First-principles data

According to PBE+D3, monoclinic ordered Cd0.6Zn0.4Se0.8Te0.2 [Cm] has a mh* (harmonic average over directions) of 0.175 mₑ.
According to PBE, ScAlO3 [R3c] has a mh* (harmonic average over directions) of 1.095 mₑ, a Voigt–Reuss–Hill shear modulus of 98.36 GPa, a VRH Young's modulus of 249.2 GPa, a C11 of 363.5 GPa, a C12 of 164.0 GPa and a C13 of 89.51 GPa. In experiments on ScAlO3 (perovskite, Pnma), the shear modulus is 140 GPa (isotropic aggregate).
According to r2SCAN+rVV10, monoclinic ordered HfS0.5Se1.5 [Pm] has a mh* (harmonic average over directions) of 0.290 mₑ.
At the PBE level, monoclinic Sc4AlInN6 [Cm] shows a mh* (harmonic average over directions) of 0.455 mₑ and a mixing enthalpy with respect to C2/m Sc2AlN3 and C2/m Sc2InN3 of 5.638 meV per atom.
According to PBE, In2SeS [Pmn21] has a mh* (harmonic average over directions) of 0.625 mₑ, a Voigt–Reuss–Hill shear modulus of 14.72 GPa, a VRH Young's modulus of 34.85 GPa, a Voigt-Reuss-Hill Poisson ratio ν_VRH of 0.183 and a vL (polycrystal) of 2.707 km s⁻¹.
According to RPBE+D3, triclinic ordered MgSn0.25Ge0.25Si0.5N2 [P1] has a mh* (harmonic average over directions) of 1.998 mₑ.
According to LDA, monoclinic Pb6Se2STe3 [Cm] (remark: doubtful) has a mh* (harmonic average over directions) of 0.121 mₑ.
According to PBEsol, rhombohedral MgSiO3 [R3c] has a mh* (harmonic average over directions) of 1.733 mₑ.
According to MS2, tetragonal ordered Hf0.5Zr0.5Si0.5Ge0.5O4 [I-4m2] has a mh* (harmonic average over directions) of 2.760 mₑ.
At the PBEsol level, orthorhombic ordered Hf0.25Ti0.75O2 [C222] (remark: doubtful) shows a mh* (harmonic average over directions) of 2.448 mₑ.
According to LDA, monoclinic ordered GeS0.25Te0.75 [Pm] has a mh* (harmonic average over directions) of 0.175 mₑ.
According to LDA, monoclinic ZnSiO3 [C2/m] (remark: doubtful) has a mh* (harmonic average over directions) of 2.005 mₑ.
According to r2SCAN+D3(BJ), rhombohedral Bi2Se3 has a mh* (harmonic average over directions) of 0.284 mₑ. In the lab, Bi2Se3 (R-3m) shows a hole mass of 0.25 m_e (cyclotron mass, B perpendicular to c).
According to r2SCAN+D3(BJ)-ATM, a sheet of monoclinic NbMoReS6 [Cm] (2 layers thick) has a mh* (harmonic average over directions) of 1.569 mₑ.
According to r2SCAN+rVV10, monoclinic ordered GeS0.5Se0.5 [P2_1/m] has a mh* (harmonic average over directions) of 0.916 mₑ.
According to r2SCAN+D3(BJ), a sheet of monoclinic ordered W0.5Mo0.5STe [Cm] (2 layers thick) has a mh* (harmonic average over directions) of 2.740 mₑ.
At the PBEsol level, tetragonal KLaZr2O6 [I-42m] shows a mh* (harmonic average over directions) of 1.289 mₑ.
According to revTPSS, monoclinic ordered Bi2S2.5Te0.5 [C2/m] has a mh* (harmonic average over directions) of 0.347 mₑ.
According to PBE, monoclinic Sc2SiGeO7 [Cm] (remark: doubtful) has a mh* (harmonic average over directions) of 3.088 mₑ.
At the rev-vdW-DF2 level, a sheet of Hf3ZrS5Se3 [Pm] (1 layer) shows a mh* (harmonic average over directions) of 0.202 mₑ.
According to LDA, a sheet of orthorhombic ordered W0.5Mo0.5Se2 [Pmma] (2 layers thick) has a mh* (harmonic average over directions) of 1.182 mₑ.
At the r2SCAN+rVV10 level, a sheet of monoclinic ordered Sn0.5Ge0.5Se0.5Te0.5 [Pm] (2 layers thick) shows a mh* (harmonic average over directions) of 0.228 mₑ.
According to mBJ, tetragonal ordered K0.5Na0.5InTe2 [I422] has a mh* (harmonic average over directions) of 0.675 mₑ.
At the PBEsol level, rhombohedral ordered Cs0.5K0.5GeI3 [R3m] shows a mh* (harmonic average over directions) of 0.101 mₑ and a max. Γ phonon freq. (computed cell) of 163.5 cm⁻¹.
According to r2SCAN, a sheet of HfSSe [P3m1] (3 layers) has a mh* (harmonic average over directions) of 0.233 mₑ.
At the rev-vdW-DF2 level, monoclinic Hf2PS2Cl [Pm] (remark: doubtful: the gap is so narrow that the bands may be inverted) shows a mh* (harmonic average over directions) of 0.465 mₑ.
According to PBE, triclinic ordered Si0.5Ge1.5N2O [P1] (remark: doubtful) has a mh* (harmonic average over directions) of 2.515 mₑ.
According to optB88-vdW, CdI2-type HfS2 has a mh* (harmonic average over directions) of 0.789 mₑ.
At the PBE+D3(BJ) level, 1T-HfSe2 [P-3m1] (remark: doubtful: the gap is so narrow that the bands may be inverted) shows a mh* (harmonic average over directions) of 0.370 mₑ.
According to GLLB-SC, a sheet of ZrSe2 has a mh* (harmonic average over directions) of 0.228 mₑ.
At the GLLB-SC level, monoclinic ordered W0.5Mo0.5Te2 [Cm] (remark: doubtful) shows a mh* (harmonic average over directions) of 1.589 mₑ.
According to r2SCAN+D3(BJ), o-SiP has a mh* (harmonic average over directions) of 0.786 mₑ.